Calculated properties

With r²SCAN, we obtain for tetragonal TiAl8(001) surface (I4/mmm, #139) (3.9 Å thick) a surface energy per unit area of 1.35 J m⁻².
Calculations on the point defect P_i^{0} in orthorhombic Ga6NP5 (C222, #21) (24 atoms per supercell, pure elements as reference) with HSE06 (remark: doubtful: it includes the strain energy of another functional's geometry) yield a defect formation enthalpy ΔH_f of 2.74 eV.
Calculations on hexagonal GdOs2 (P63/mmc, #194) with r²SCAN yield a density of states within about 0.4 eV of the Fermi energy of 0.876 states/eV per atom, a spin polarisation near the Fermi level of 3.36 % and a maximum site-projected spin moment of 7.163 Bohr magnetons.
Calculations on cubic MnCu2In (Fm-3m, #225) with OFR2 yield a theoretical energy band gap of 0.00 eV.
With r²SCAN, we obtain for RhAuCuZn (F-43m) a cell parameter a of 6.047 Å.
With PBEsol, we obtain for cubic Ti4N (Pm-3m, #221) a density of states within about 0.4 eV of the Fermi energy of 0.984 states/eV per atom, a polycrystalline shear modulus in the Voigt-Reuss-Hill approximation of 90.33 GPa, a polycrystalline Young's modulus (Hill) of 230.3 GPa, an elastic stiffness constant C11 of 281.9 GPa, an elastic stiffness constant C12 of 114.9 GPa and an elastic stiffness constant C44 of 95.20 GPa.
With HSE06, we obtain for orthorhombic BaCaTi2O6 (Pmm2, #25) a theoretical energy band gap of 3.78 eV.
With BEEF-vdW, we obtain for a neutral In vacancy (site 1 of 2) in In2Ga3BAs6 (Pmm2) (24-atom cell) a theoretical gap between the highest occupied and lowest unoccupied levels of 0.000 eV.
With PBEsol, we obtain for tetragonal MgCe2Cu2(100) surface (P4/mbm, #127) (7.7 Å thick) a magnetic moment of 0.35 μB/atom.
Calculations on orthorhombic KLi2As (Pmmn, #59) with MS2 yield a theoretical energy band gap of 1.18 eV.
With r²SCAN, we obtain for monoclinic Nb2Mo16C9 (C2, #5) (pair in the middle configuration) a density of states within about 0.4 eV of the Fermi energy of 0.575 states/eV per atom and a defect–defect interaction energy (negative if attractive) of -0.026 eV.
Calculations on the point defect Cl_F in rhombohedral PtAgF6 (R-3, #148) (1 out of 24) with HSE06 yield a density of states within about 0.4 eV of the Fermi energy of 0.457 states/eV per atom.
Calculations on the point defect Zn_Na (site 1 of 2) in rhombohedral Na2SrSnCl6 (R3, #146) (1 out of 8) with HSE06 (remark: doubtful: it includes the strain energy of another functional's geometry) yield a substitution energy of 3.63 eV.
With HSE06, we obtain for monoclinic Cd3ZnTe2Se2 (C2, #5) (remark: doubtful: it includes the strain energy of another functional's geometry) an enthalpy of mixing ΔH_mix from the I-42m end members Cd3ZnTe4 and Cd3ZnSe4 of 9.075 meV/atom.
With HISS, we obtain for a (001) thin film of thorium nitride (thickness ≈ 13 Å, Zr substituted for the outermost Th) a density of states within about 0.2 eV of the Fermi energy of 0.324 states/eV per atom.
With r²SCAN, we obtain for monoclinic Nb4Co3RuAl2 (C2, #5) a V/N of 14.8 Å³ per atom.
Calculations on the point defect Pt_Co (site 5 of 8) in trigonal Co8NiAg (P3m1, #156) (Pt doping level: 12.5%) with PBEsol+DMFT yield a largest persistent d-electron local moment in the paramagnet of 1.222 Bohr magnetons and a largest instantaneous d-electron local moment of 1.748 Bohr magnetons.
With HSE06, we obtain for monoclinic Bi4S5Se(010) surface (C2/m, #12) (6.1 Å thick) an ionization potential of 5.68 eV.
Calculations on monoclinic WMoS3Se (P2/m, #10) with HSE06+D3 (remark: doubtful) yield a conduction-band effective mass of 0.57 m_e.
With PBEsol+DMFT, we obtain for tetragonal WMoGeSi3 (P4/mmm, #123) a largest persistent d-electron local moment in the paramagnet of 0.033 Bohr magnetons and a largest instantaneous d-electron local moment of 1.680 Bohr magnetons.
Calculations on orthorhombic GaAl7Sb4As4 (Pmm2, #25) with r²SCAN50 yield a theoretical energy band gap of 3.26 eV.
With r²SCAN, we obtain for the point defect Sb_Hf in cubic trihafnium tetranitride (1 out of 12) a substitution energy of 7.65 eV.
Calculations on rhombohedral Fe5Pt (R-3m, #166) with PBEsol (remark: not the ground state) yield a magnetic moment of 2.25 μB/atom.
Calculations on trigonal CsCaInBr6(11-20) surface (P312, #149) (7.2 Å thick) with HSE06 yield a theoretical energy band gap of 3.70 eV.